Simulation summary

## bare Pd(111) slab, surface Pd atom (bonded to 9 Pd, and to As of the adsorbate; level with the adsorbate-free surface's top heavy atom; one of 2 alike) beside reacted AsH3 (split into As (on Pd) and 3 × H (on Pd)), adsorbed at a surface density of 0.95 × 10¹⁴ per cm²
r2SCAN on r2SCAN+rVV10 geometries results
remark: other products may be lower
ground-state Bader charge of Pd: -0.11 e
final-state Bader charge of Pd, including the core-hole charge: 0.08 e